1. amorphous HfO2 with 6.7 F per nm², reaction Ru(dmbd)(CO)3 → Ru(dmbd)(CO)2* + CO (Ru(dmbd)(CO)3 = tricarbonyl(2,3-dimethylbutadiene)ruthenium), 1.19 nm² cell, gas at 10 Pa: transition-state theory on ωB97M-V//r2SCAN+rVV10 (remark: r2SCAN+rVV10 missed its lab check on sticking probabilities; one patch of a glass that a learned potential made; the slab has a lower form) Arrhenius activation energy of the reaction from the adsorbed state (250 °C) 1.21 eV, log10 of the rate constant of the reaction from the adsorbed state in s⁻¹ (250 °C) 1.6, log10 of the reverse rate constant in s⁻¹ (250 °C) 8.0, log10 of the reaction probability per collision (250 °C) -7.0
2. α-cristobalite SiO2(101) with 4.9 Cl per nm², reaction Cl* + HfCp(NMe2)3 → NMe2* + Hf(C5H5)Cl(NMe2)2 (HfCp(NMe2)3 = (cyclopentadienyl)tris(dimethylamido)hafnium), 1.63 nm² cell, gas at 10 Pa: transition-state theory on rev-vdW-DF2//r2SCAN+rVV10 (remark: this method missed its lab check on sticking probabilities; a lower path may exist) Arrhenius activation energy of the reaction from the adsorbed state (250 °C) 0.96 eV, log10 of the rate constant of the reaction from the adsorbed state in s⁻¹ (250 °C) 1.2, log10 of the reverse rate constant in s⁻¹ (250 °C) -5.7, log10 of the reaction probability per collision (250 °C) -12.8